## bixbyite indium oxide, Ag atom occupying an In lattice site, In position of site symmetry C2, charge state 0
r2SCAN results
distance of the silver atom from its nominal lattice position: 0.16 angstrom